Computed values

According to MACE-MPA-0 (machine-learned potential), CaMgZnN2 (space group P2/c) has a lowest zone-center optical phonon frequency (negative if imaginary) of 93.51 cm-1.
According to vdW-DF-C09, Na4AsBr (space group I4/mmm) (-3% biaxial strain in the (001) plane, other dimensions held) has a lowest zone-center optical phonon frequency (negative if imaginary) of 33.61 cm-1.